DFT results

| Formula | Space group | Case | Method | Remark | Result |
|---|---|---|---|---|---|
| Ti4AlC2S | P-6m2 | neutral Al vacancy, 32-atom simulation cell | r²SCAN | - | avg. 1NN radial relaxation around the defect (+ outward, − inward) 0.012 Å; largest displacement magnitude among host-lattice atoms 0.062 Å |
| SiGe3N4O2 | P1 | neutral N vacancy (site 4 of 4), 30-atom simulation cell | r²SCAN | - | avg. 1NN radial relaxation around the defect (+ outward, − inward) -0.080 Å; largest displacement magnitude among host-lattice atoms 0.337 Å |
| Hf4S3Se3Te2 | P1 | neutral Se-on-S antisite (site 1 of 3), 24-atom cell | r²SCAN+D3(BJ) | - | avg. 1NN radial relaxation around the defect (+ outward, − inward) 0.027 Å; largest displacement magnitude among host-lattice atoms 0.048 Å |
| CsNa2CuS2 | I4mm | neutral Cu vacancy, 30-atom simulation cell | r²SCAN | - | avg. 1NN radial relaxation around the defect (+ outward, − inward) 0.015 Å; largest displacement magnitude among host-lattice atoms 0.478 Å |
| Sr3Mg2Au4Ga2 | P-3m1 | neutral Sr vacancy (next to 6 Au, 3 Ga and 3 Mg), 44-atom simulation cell | r²SCAN | - | avg. 1NN radial relaxation around the defect (+ outward, − inward) -0.510 Å; largest displacement magnitude among host-lattice atoms 1.721 Å |
| picotpaulite (Fe2TlS3) | - | neutral S vacancy (4-fold site), 24-atom simulation cell | r²SCAN | - | avg. 1NN radial relaxation around the defect (+ outward, − inward) 0.028 Å; largest displacement magnitude among host-lattice atoms 0.319 Å |
| In4GaAs5 | I-4 | neutral As vacancy (next to 4 In), 40-atom simulation cell | r²SCAN | - | avg. 1NN radial relaxation around the defect (+ outward, − inward) -0.307 Å; largest displacement magnitude among host-lattice atoms 0.308 Å |
| Pd7Au6Sn3 | P4/mmm | neutral Sn vacancy (next to 12 Pd), 32-atom simulation cell | r²SCAN | - | avg. 1NN radial relaxation around the defect (+ outward, − inward) -0.030 Å; largest displacement magnitude among host-lattice atoms 0.151 Å |
| MgZn6Se7 | R3m | neutral Se vacancy (site 7 of 7), 42-atom simulation cell | r²SCAN | - | avg. 1NN radial relaxation around the defect (+ outward, − inward) -0.299 Å; largest displacement magnitude among host-lattice atoms 0.632 Å |
| Ga6AlAsSb6 | R3m | neutral Al-on-Sb antisite defect (site 5 of 6), 42-atom simulation cell | PBEsol | - | avg. 1NN radial relaxation around the defect (+ outward, − inward) -0.129 Å; largest displacement magnitude among host-lattice atoms 0.136 Å |
| La8GeSe4S3 | R-3m | neutral La vacancy (next to 3 S and 3 Se), 32-atom simulation cell | r²SCAN | - | avg. 1NN radial relaxation around the defect (+ outward, − inward) 0.083 Å; largest displacement magnitude among host-lattice atoms 0.125 Å |
| beta-KP2BiSe6 | - | neutral Se-on-Bi antisite defect, 40-atom simulation cell | HSE06 | - | avg. 1NN radial relaxation around the defect (+ outward, − inward) 0.024 Å; largest displacement magnitude among host-lattice atoms 0.191 Å |
| V2WFe | Fm-3m | neutral W vacancy, 32-atom simulation cell | r²SCAN | - | avg. 1NN radial relaxation around the defect (+ outward, − inward) -0.094 Å; largest displacement magnitude among host-lattice atoms 0.094 Å |
| Y6Si2AsTe3 | P-1 | neutral Te vacancy (site 2 of 2), 36-atom simulation cell | r²SCAN | - | avg. 1NN radial relaxation around the defect (+ outward, − inward) -0.011 Å; largest displacement magnitude among host-lattice atoms 0.033 Å |
| LaAg4Sn | F-43m | neutral Sn vacancy, 24-atom simulation cell | r²SCAN | - | avg. 1NN radial relaxation around the defect (+ outward, − inward) -0.049 Å; largest displacement magnitude among host-lattice atoms 0.185 Å |
| Ga7PAs4Sb2 | C2 | neutral As-on-Sb antisite (site 2 of 2), 28-atom cell | r²SCAN | - | avg. 1NN radial relaxation around the defect (+ outward, − inward) -0.124 Å; largest displacement magnitude among host-lattice atoms 0.131 Å |
| IrAgCu6 | P4/mmm | neutral Cu vacancy (next to 2 Ag, 8 Cu and 2 Ir), 32-atom simulation cell | r²SCAN | - | avg. 1NN radial relaxation around the defect (+ outward, − inward) -0.019 Å; largest displacement magnitude among host-lattice atoms 0.111 Å |
| K3TiTa2O9 | P-3m1 | neutral Ti-on-Ta antisite defect, 30-atom simulation cell | r²SCAN | - | avg. 1NN radial relaxation around the defect (+ outward, − inward) -0.011 Å; largest displacement magnitude among host-lattice atoms 0.075 Å |
| YNi3Si3 | I4/mmm | neutral Ni vacancy (5-fold site), 28-atom simulation cell | r²SCAN | - | avg. 1NN radial relaxation around the defect (+ outward, − inward) -0.005 Å; largest displacement magnitude among host-lattice atoms 0.045 Å |
| Hf7TiC6N2 | Cm | neutral N vacancy (site 1 of 2), 32-atom simulation cell | r²SCAN | - | avg. 1NN radial relaxation around the defect (+ outward, − inward) 0.037 Å; largest displacement magnitude among host-lattice atoms 0.045 Å |
| Ge7S2Se4Te | Cm | neutral Se vacancy (site 2 of 4), 42-atom simulation cell | PBEsol | - | avg. 1NN radial relaxation around the defect (+ outward, − inward) -0.146 Å; largest displacement magnitude among host-lattice atoms 0.468 Å |
| HgZnTe2 | P1 | neutral Te vacancy (site 6 of 6), 24-atom simulation cell | r²SCAN | - | avg. 1NN radial relaxation around the defect (+ outward, − inward) -0.338 Å; largest displacement magnitude among host-lattice atoms 2.614 Å |
| Ca2IrSi | R3m | neutral Ir vacancy, 28-atom simulation cell | r²SCAN | - | avg. 1NN radial relaxation around the defect (+ outward, − inward) 0.167 Å; largest displacement magnitude among host-lattice atoms 0.172 Å |
| Hf3ZrMn2 | P4/mmm | neutral Hf vacancy (4-fold site), 24-atom simulation cell | PBEsol | - | avg. 1NN radial relaxation around the defect (+ outward, − inward) 0.061 Å; largest displacement magnitude among host-lattice atoms 0.119 Å |
| Hf2Pt3Pd3 | P63/mmc | neutral Hf vacancy (site 1 of 2), 32-atom simulation cell | r²SCAN | - | avg. 1NN radial relaxation around the defect (+ outward, − inward) -0.008 Å; largest displacement magnitude among host-lattice atoms 0.065 Å |
| SiP2O7 (silicon pyrophosphate) | P21/c | neutral O vacancy (site 2 of 4), 40-atom simulation cell | HSE06 | doubtful: the result may have an error that comes from the set-up or the analysis | avg. 1NN radial relaxation around the defect (+ outward, − inward) -0.218 Å |
| Be2Zn3SSe4 | Cm | neutral Be vacancy (next to 2 S and 2 Se), 30-atom simulation cell | r²SCAN | - | avg. 1NN radial relaxation around the defect (+ outward, − inward) 0.067 Å; largest displacement magnitude among host-lattice atoms 0.209 Å |
| ScPd5In4 | P4/mmm | neutral Pd vacancy (site 1 of 3), 40-atom simulation cell | r²SCAN | - | avg. 1NN radial relaxation around the defect (+ outward, − inward) -0.026 Å; largest displacement magnitude among host-lattice atoms 0.053 Å |
| TaRhCu2 | I-4m2 | neutral Ta vacancy, 36-atom simulation cell | r²SCAN | - | avg. 1NN radial relaxation around the defect (+ outward, − inward) -0.047 Å; largest displacement magnitude among host-lattice atoms 0.115 Å |
| YRhPtSi2 | I-4m2 | neutral Rh vacancy, 25-atom cell | r²SCAN | - | avg. 1NN radial relaxation around the defect (+ outward, − inward) -0.104 Å; largest displacement magnitude among host-lattice atoms 0.104 Å |
| HfTi5C3 | C2/m | neutral C vacancy (site 1 of 4), 36-atom simulation cell | r²SCAN | - | avg. 1NN radial relaxation around the defect (+ outward, − inward) 0.001 Å; largest displacement magnitude among host-lattice atoms 0.105 Å |
| Y8SiSe3S4 | R-3m | neutral S vacancy (site 1 of 2), 32-atom simulation cell | r²SCAN | - | avg. 1NN radial relaxation around the defect (+ outward, − inward) -0.001 Å; largest displacement magnitude among host-lattice atoms 0.026 Å |